Simulation summary

| Formula | Symmetry | Case | Method | Remark | Result |
|---|---|---|---|---|---|
| ZrAuCu | - | (100) film, about 8 Å thick, with Pt for the outermost Au | DFT-PBEsol | doubtful | net magnetization 0.1 μ_B/atom |
| Ga6AlP5As2 | Cm | neutral vacant As site (site 2 of 2), supercell of 42 atoms | DFT (LDA) | doubtful | cell spin magnetic moment 0.058 μ_B; max. atomic spin moment m_s 0.015 μ_B |
| CaRhSb2 | R3m | Bi dopant on a Sb site (site 2 of 2), substitution level 1/16 | DFT-PBEsol | - | unit-cell parameter a 4.262 angstrom; length of lattice vector c 18.37 angstrom; avg. dopant–NN distance (3 neighbors) 2.812 angstrom; relative change in volume per atom 0.388 % |
| titanium aluminum carbide 312 | P63/mmc | Au dopant on an Al site, substitution level 1/8 | MACE-MPA-0 (machine-learned potential) | - | energy of substitution 0.1 eV |